Simulation summary

[r2SCAN+rVV10 + harmonic transition-state theory on rescaled r2SCAN geometries and vibrations] Pt (Fm-3m), H(i) diffusion, without tunneling correction, p(H2) = 1 bar, dilute limit assumed, compound formation ignored (remark: the same calculation in r2SCAN missed its lab check on activation energies; run without spin, though r2SCAN would give the crystal moments; rough, as the barrier is comparable to kT): log10 of the permeability in atoms/(m s) (100 °C) = 10.8, log10 of the permeability in atoms/(m s) (400 °C) = 14.7, log10 of the permeability in atoms/(m s) (800 °C) = 16.4
[r2SCAN+rVV10 + harmonic transition-state theory on rescaled r2SCAN geometries and vibrations] MoP (P-6m2), H migration by the interstitial mechanism, no tunneling, in the fastest direction, along [001], under 1 bar of H2, as if the solution stayed dilute and no compound formed (remark: not checked against measurements): log10 of the permeability in atoms/(m s) (100 °C) = -6.1, log10 of the permeability in atoms/(m s) (400 °C) = 5.2, log10 of the permeability in atoms/(m s) (800 °C) = 10.5
[r2SCAN+rVV10 + harmonic transition-state theory on rescaled r2SCAN geometries and vibrations] Au (Fm-3m), O(i) diffusion, exposed to O2 at 1 bar, extrapolated from infinite dilution, ignoring compound formation (remark: the same calculation in r2SCAN missed its lab check on diffusivities): log10 of the permeability in atoms/(m s) (100 °C) = -4.8, log10 of the permeability in atoms/(m s) (400 °C) = 5.5, log10 of the permeability in atoms/(m s) (800 °C) = 10.3
[PBEsol + harmonic transition-state theory on rescaled r2SCAN geometries and vibrations] RuAl (Pm-3m), F(i) diffusion, exposed to F2 at 1 bar, extrapolated from infinite dilution, ignoring compound formation (remark: not checked against measurements; rough, as the barrier is comparable to kT): log10 of the permeability in atoms/(m s) (100 °C) = 0.2, log10 of the permeability in atoms/(m s) (400 °C) = 8.1, log10 of the permeability in atoms/(m s) (800 °C) = 11.9
[RPBE + harmonic transition-state theory on rescaled r2SCAN geometries and vibrations] CuAl2 (I4/mcm), S(i) diffusion, along [001], where transport is fastest, 1 bar S2 atmosphere, treated as an ideal dilute solution without compound formation (remark: not checked against measurements): log10 of the permeability in atoms/(m s) (100 °C) = 4.5, log10 of the permeability in atoms/(m s) (400 °C) = 10.3, log10 of the permeability in atoms/(m s) (800 °C) = 13.1
[r2SCAN+rVV10 + harmonic transition-state theory on rescaled r2SCAN geometries and vibrations] Al3Sc (Pm-3m), N(i) diffusion, exposed to N2 at 1 bar, extrapolated from infinite dilution, ignoring compound formation (remark: not checked against measurements; beyond the dilute limit, so only a formal value): log10 of the permeability in atoms/(m s) (100 °C) = 13.4, log10 of the permeability in atoms/(m s) (400 °C) = 15.4, log10 of the permeability in atoms/(m s) (800 °C) = 16.4
[r2SCAN + harmonic transition-state theory] NbAl3 (I4/mmm), F(i) diffusion, parallel to the (001) plane, where diffusion is fastest, p(F2) = 1 bar, dilute limit, compound formation neglected (remark: not checked against measurements; a lower path may have been missed; the barrier differs much at the rougher settings that chose the path; beyond the dilute limit, so only a formal value): log10 of the permeability in atoms/(m s) (100 °C) = 21.5, log10 of the permeability in atoms/(m s) (400 °C) = 20.1, log10 of the permeability in atoms/(m s) (800 °C) = 19.5
[RPBE + harmonic transition-state theory on rescaled r2SCAN geometries and vibrations] RhSi (Pnma), N(i) diffusion, parallel to [010], where diffusion is fastest, NH3 and H2 partial pressures of 1 bar each, dilute-solution approximation, ignoring compound formation (remark: not checked against measurements): log10 of the permeability in atoms/(m s) (100 °C) = -26.5, log10 of the permeability in atoms/(m s) (400 °C) = -4.3, log10 of the permeability in atoms/(m s) (800 °C) = 6.2
[r2SCAN+rVV10 + harmonic transition-state theory on rescaled r2SCAN geometries and vibrations] WN (Pm-3m), F(i) diffusion, at rest F takes a site of N and pushes that atom out, under 1 bar each of HF and H2, as if the solution stayed dilute and no compound formed (remark: not checked against measurements; the lowest interstitial has a host atom off its site, which may take a high barrier to reach; in the undisturbed crystal it would dissolve less, bind to vacancies much more strongly and perhaps move faster; a lower path may have been missed; reaching this path from the most stable site may cost more): log10 of the permeability in atoms/(m s) (100 °C) = -66.6, log10 of the permeability in atoms/(m s) (400 °C) = -29.1, log10 of the permeability in atoms/(m s) (800 °C) = -11.7
[r2SCAN + harmonic transition-state theory] Rh (Fm-3m), N(i) diffusion, exposed to N2 at 1 bar, extrapolated from infinite dilution, ignoring compound formation (remark: this method missed its lab check on diffusivities): log10 of the permeability in atoms/(m s) (100 °C) = -22.0, log10 of the permeability in atoms/(m s) (400 °C) = -4.1, log10 of the permeability in atoms/(m s) (800 °C) = 4.3
[RPBE + harmonic transition-state theory on rescaled r2SCAN geometries and vibrations] W (Im-3m), Cl(i) diffusion, HCl and H2 partial pressures of 1 bar each, dilute-solution approximation, compound formation neglected (remark: not checked against measurements): log10 of the permeability in atoms/(m s) (100 °C) = -110.5, log10 of the permeability in atoms/(m s) (400 °C) = -53.8, log10 of the permeability in atoms/(m s) (800 °C) = -27.4
[RPBE + harmonic transition-state theory on rescaled r2SCAN geometries and vibrations] Al (Fm-3m), O(i) diffusion, exposed to O2 at 1 bar, extrapolated from infinite dilution, ignoring compound formation (remark: the same calculation in r2SCAN missed its lab check on diffusivities; beyond the dilute limit, so only a formal value): log10 of the permeability in atoms/(m s) (100 °C) = 43.8, log10 of the permeability in atoms/(m s) (400 °C) = 32.5, log10 of the permeability in atoms/(m s) (800 °C) = 27.3
[PBEsol + harmonic transition-state theory on rescaled RPBE geometries and vibrations] Co (P63/mmc), O(i) diffusion, ferromagnetic, in the fastest direction, nearly isotropic, under 1 bar of O2, as if the solution stayed dilute and no compound formed (remark: the same calculation in RPBE missed its lab check on diffusivities): log10 of the permeability in atoms/(m s) (100 °C) = 5.5, log10 of the permeability in atoms/(m s) (400 °C) = 11.1, log10 of the permeability in atoms/(m s) (800 °C) = 13.7
[r2SCAN+rVV10 + harmonic transition-state theory on rescaled r2SCAN geometries and vibrations] NiSi (Pnma), He(i) diffusion, on the way He takes a site of Si and pushes that atom out, in the fastest direction, along [010], under 1 bar of He, as if the solution stayed dilute and no compound formed (remark: not checked against measurements): log10 of the permeability in atoms/(m s) (100 °C) = -50.1, log10 of the permeability in atoms/(m s) (400 °C) = -20.5, log10 of the permeability in atoms/(m s) (800 °C) = -6.8
[RPBE + harmonic transition-state theory on rescaled r2SCAN geometries and vibrations] TiSi2 (Fddd), Cl(i) diffusion, between jumps Cl replaces a lattice Si and forces it out, transport along [001], where it is fastest, lattice parameters a, b, c in increasing order, exposed to Cl2 at 1 bar, extrapolated from the dilute regime ignoring compound formation (remark: not checked against measurements): log10 of the permeability in atoms/(m s) (100 °C) = -48.9, log10 of the permeability in atoms/(m s) (400 °C) = -19.5, log10 of the permeability in atoms/(m s) (800 °C) = -5.9
[r2SCAN + harmonic transition-state theory] Hf (P63/mmc), O(i) diffusion, approximately isotropic, value for the fastest direction, O2 gas at 1 bar, hypothetical dilute solid solution with no compound phases (remark: this method missed its lab check on diffusivities; beyond the dilute limit, so only a formal value): log10 of the permeability in atoms/(m s) (100 °C) = 68.5, log10 of the permeability in atoms/(m s) (400 °C) = 46.0, log10 of the permeability in atoms/(m s) (800 °C) = 35.6
[PBEsol + harmonic transition-state theory on rescaled r2SCAN geometries and vibrations] Ir (Fm-3m), O(i) diffusion, exposed to O2 at 1 bar, extrapolated from infinite dilution, ignoring compound formation (remark: the same calculation in r2SCAN missed its lab check on diffusivities): log10 of the permeability in atoms/(m s) (100 °C) = -46.6, log10 of the permeability in atoms/(m s) (400 °C) = -17.8, log10 of the permeability in atoms/(m s) (800 °C) = -4.5
[PBEsol + harmonic transition-state theory on rescaled r2SCAN geometries and vibrations] Nb2N (P-31m), H(i) diffusion, tunnelling ignored, direction of most rapid transport, along the (001) planes, exposed to 1 bar of H2 gas, dilute limit assumed, formation of compounds disregarded (remark: not checked against measurements; reaching this path from the most stable site may cost more): log10 of the permeability in atoms/(m s) (800 °C) = 16.9
[PBEsol + harmonic transition-state theory on rescaled r2SCAN geometries and vibrations] RuSi (Pm-3m), F(i) diffusion, HF and H2 partial pressures of 1 bar each, dilute-solution approximation, compound formation neglected (remark: not checked against measurements): log10 of the permeability in atoms/(m s) (100 °C) = -61.6, log10 of the permeability in atoms/(m s) (400 °C) = -26.2, log10 of the permeability in atoms/(m s) (800 °C) = -9.6
[r2SCAN+rVV10 + harmonic transition-state theory on rescaled r2SCAN geometries and vibrations] NiAl (Pm-3m), C(i) diffusion, CH4 and H2 partial pressures of 1 bar each, dilute-solution approximation, compound formation neglected (remark: not checked against measurements): log10 of the permeability in atoms/(m s) (100 °C) = -31.3, log10 of the permeability in atoms/(m s) (400 °C) = -4.9, log10 of the permeability in atoms/(m s) (800 °C) = 7.5
[r2SCAN+rVV10 + harmonic transition-state theory on rescaled r2SCAN geometries and vibrations] Ni3Al (Pm-3m), O(i) diffusion, exposed to O2 at 1 bar, extrapolated from infinite dilution, ignoring compound formation (remark: not checked against measurements; run without spin, though r2SCAN would give the crystal moments; beyond the dilute limit, so only a formal value): log10 of the permeability in atoms/(m s) (100 °C) = 12.0, log10 of the permeability in atoms/(m s) (400 °C) = 14.6
[RPBE + harmonic transition-state theory on rescaled r2SCAN geometries and vibrations] Pd (Fm-3m), N(i) diffusion, NH3 and H2 partial pressures of 1 bar each, dilute-solution approximation, compound formation neglected (remark: the same calculation in r2SCAN missed its lab check on diffusivities; run without spin, though r2SCAN would give the crystal moments): log10 of the permeability in atoms/(m s) (100 °C) = -17.3, log10 of the permeability in atoms/(m s) (400 °C) = 1.1, log10 of the permeability in atoms/(m s) (800 °C) = 9.8
[r2SCAN+rVV10 + harmonic transition-state theory on rescaled r2SCAN geometries and vibrations] ScAl (Pm-3m), O(i) diffusion, H2O and H2 partial pressures of 1 bar each, dilute-solution approximation, compound formation neglected (remark: not checked against measurements; beyond the dilute limit, so only a formal value): log10 of the permeability in atoms/(m s) (100 °C) = 25.9, log10 of the permeability in atoms/(m s) (400 °C) = 23.6, log10 of the permeability in atoms/(m s) (800 °C) = 22.7
[r2SCAN+rVV10 + harmonic transition-state theory on rescaled r2SCAN geometries and vibrations] RuO2 (P42/mnm), H(i) diffusion, tunneling neglected, along the fastest direction [001], p(H2) = 1 bar, assuming a dilute solution and no compound formation (remark: not checked against measurements; run without spin, though r2SCAN would give the crystal moments; beyond the dilute limit, so only a formal value): log10 of the permeability in atoms/(m s) (100 °C) = 10.9